r2SCAN predicts that Fe$_{13}$Ag$_3$ in P4/mmm has an enthalpy of formation of 0.26 eV atom⁻¹.